DFT results

r²SCAN run on AuSb2As (Pmm2) finished: reflectance at a wavelength of 450 nm = 79 %, reflectance at a wavelength of 550 nm = 80 %, reflectance at a wavelength of 633 nm = 75 %, reflectance at a wavelength of 650 nm = 75 %
r²SCAN run on double perovskite Ba2CdReO6 finished: onset of opposite-spin states below the top of the valence band = 2.48 eV, opposite-spin conduction band edge above the CBM = 0.26 eV
r2SCAN+rVV10 run on K2TlNpSe4 (P2/m) finished: volume = 29.7 Å³ per atom
r²SCAN run on Na2PrDyO4 (I-4m2) (remark: 4f levels left out) finished: ΔE_hull = 12 meV/atom, calculated density = 5.84 g/cm³
r²SCAN run on MoMnAl2 (P4mm) finished: average Bader volume per Mo atom = 18.7 Å3, average Bader volume per Mn atom = 15.8 Å3, average Bader volume per Al atom = 9.9 Å3
r2SCAN+U run on Pu3O5N (C2/c) finished: O 2p orbital occupancy per atom = 4.7, oxygen 2p band centre (filled states only, Fermi level at zero) = -3.41 eV
r²SCAN run on ZrAuSb2 (Amm2) finished: CIE 1976 lightness = 78, colour parameter a* = 0.00, CIELAB b* (+ yellow, − blue) = 4, C* (CIELAB color) = 4
r²SCAN run on Y2ZrPd3Al3 (Amm2) finished: ε2^inter(3 eV) = 12, ε2^inter(5 eV) = 8.8
r2SCAN+U+rVV10 run on RbCoPuCl6 (C2) finished: magnetic moment per atom = 0.22 Bohr magnetons per atom
r²SCAN run on La2PdZn4Ge3 (P-4m2) finished: electric field gradient Vzz at La = -6.36 ×10²¹ V/m², asymmetry parameter η of the La EFG tensor = 0.46, magnitude of e²qQ/h at the La site = 31.7 MHz, frequency of the uppermost La NQR line = 6.64 MHz, electric field gradient Vzz at Pd = -4.58 ×10²¹ V/m², asymmetry parameter η of the Pd EFG tensor = 0.00
r²SCAN run on Cs2NpB2O7 (C2/c) finished: average electron effective mass = 15.00 m_0
r²SCAN run on Zr2Pd2CuAgIn2 (P-4m2) finished: modulus of rigidity (G) = 38.0 GPa, Young's modulus = 104 GPa, ν = 0.37, calculated density = 9.29 g/cm³, bulk modulus of elasticity = 137 GPa, universal elastic anisotropy index = 3.8
r²SCAN run on Sc3Zr3TaN8 (R-3m) finished: CIE 1976 lightness = 43, colour parameter a* = -1, CIELAB b* (+ yellow, − blue) = -26, C* (CIELAB color) = 26
r2SCAN+rVV10 run on LaAgSe2 (Pm) finished: average Ag Bader charge = 0.22 e, average La Bader charge = 1.82 e, average Se Bader charge = -1.02 e
r2SCAN+rVV10 run on C7H13Cl2N3OPt (P-1) finished: average Bader volume per N atom = 11.7 Å3, average Bader volume per H atom = 4.6 Å3, average Bader volume per Pt atom = 22.2 Å3, average Bader volume per C atom = 9.7 Å3, average Bader volume per O atom = 19.1 Å3, average Bader volume per Cl atom = 32.4 Å3
r2SCAN+U run on Mn2Ti3V(PO4)6 (P1) finished: modulus of rigidity (G) = 57.0 GPa, Young's modulus = 150 GPa, ν = 0.32, calculated density = 3.25 g/cm³, bulk modulus of elasticity = 136 GPa, universal elastic anisotropy index = 0.17
r2SCAN+U run on LiMn3CrO8 (R3m) finished: shortest Mn–O bond length = 1.89 Å, shortest Li–O bond length = 1.93 Å, shortest Cr–O bond length = 1.97 Å
HSE run on Cd4ZnF10 (R-3m) finished: calculated Eg = 4.97 eV
r²SCAN run on TiVMo2 (P4/mmm) finished: magnitude of e²qQ/h at the V site = 0.466 MHz, frequency of the uppermost V NQR line = 0.100 MHz, electric field gradient Vzz at Mo = 0.41 ×10²¹ V/m², asymmetry parameter η of the Mo EFG tensor = 0.00, magnitude of e²qQ/h at the Mo site = 0.217 MHz, frequency of the uppermost Mo NQR line = 0.065 MHz
r²SCAN run on Y2Ir2In (Immm) finished: free-carrier plasma energy without interband screening = 3.78 eV, lowest of the three principal unscreened plasma energies = 2.99 eV, position of the lowest plasmon resonance = 12.68 eV, solar absorptance of an opaque sample = 47 %, luminous transmittance of a 10 nm thick film = 33 %, hyperbolic bandwidth = 0.00 eV
r²SCAN run on Zr3TiAl8 (R3m) finished: modulus of rigidity (G) = 104 GPa, Young's modulus = 242 GPa, ν = 0.17, calculated density = 4.33 g/cm³, bulk modulus of elasticity = 121 GPa, universal elastic anisotropy index = 0.01
r²SCAN run on Ba2Ti6O11N2 (Cm) finished: r2SCAN-calculated gap in the absence of spin-orbit effects = 2.19 eV
r2SCAN+rVV10 run on Cs2CuCl3 (C2/c) finished: VB1–VB2 splitting = 0.00 eV
r²SCAN run on Ti2MnCo5B2 (P4/mbm) finished: magnetic moment at the Ti site = -0.26 μ_B, magnetic moment at the Mn site = 3.32 μ_B
r²SCAN run on YPt3P (I4mm) finished: electric field gradient Vzz at Y = 2.39 ×10²¹ V/m², asymmetry parameter η of the Y EFG tensor = 0.00, electric field gradient Vzz at P = -2.43 ×10²¹ V/m², asymmetry parameter η of the P EFG tensor = 0.00
r²SCAN run on MgRuGe (I4mm) finished: formation energy per atom = -0.33 eV atom⁻¹
r2SCAN+rVV10 run on Tl2U2TiSe6 (C2/m) finished: magnetic moment per atom = 0.55 Bohr magnetons per atom
r2SCAN+rVV10 run on Fr2IBr (R-3m) finished: shortest Fr–Br bond length = 3.70 Å, shortest Fr–I bond length = 3.89 Å
r2SCAN+rVV10 shifted to the HSE06 gap run on TlOsCl5 (P-1) finished: index of refraction at 589 nm along a principal axis tilted 41° from a = 2.46, index of refraction at 14° to the b-axis for a wavelength of 589 nm = 2.73, refractive index n for 589 nm light polarised at 45° to the c axis = 2.89
r²SCAN run on LaPdBN (P4/nmm) (remark: metallic, and in good metals electrons carry most of the heat) finished: bulk/shear modulus ratio = 2.37, P-wave velocity VP = 5.52 km/s, vt = 2.87 km/s, Debye sound velocity vD = 3.21 km/s, ΘD = 392 K, minimal lattice thermal conductivity (k_min) = 1.1 W/m-K
r²SCAN run on NbMnNi2 (P4/mmm) finished: ε2^inter(0.5 eV) = 41, ε2^inter(0.75 eV) = 44, ε2^inter(1 eV) = 31, ε2^inter(1.25 eV) = 31, ε2^inter(1.5 eV) = 41, ε2^inter(2 eV) = 38
r²SCAN run on ScZrFeNi (P4mm) finished: magnetic moment at the Sc site = -0.22 μ_B, magnetic moment at the Zr site = -0.25 μ_B, magnetic moment at the Fe site = 1.53 μ_B, magnetic moment at the Ni site = 0.14 μ_B